Computed values

## a-InGaZnO<sub>4</sub> cooled at a rate of 3 × 10¹² K/s, In atom (with a share of the trapped electrons; neighbours O at 2.16, 2.22, 2.24, 2.27 and 2.36 Å; nearest metal Ga at 2.76 Å; 4.39 Å from the defect) at interstitial H (charge -1; as a hydroxyl; nearest metals Zn at 2.3 Å, Zn at 2.5 Å, In at 2.6 Å, In at 2.6 Å and Ga at 3.0 Å)
r²SCAN ΔSCF results
remark: not checked against measurements; a learned potential made the glass; it may ionize in a larger cell; metals trap two of the electrons, and in HSE06 such forms are almost never as stable as charge +1; without the cell's charged background, about 0.2 eV higher per unit of positive charge
E<sub>B</sub>(In 3d) − ⟨E<sub>B</sub>(In 3d, defect-free film)⟩: -1.03 eV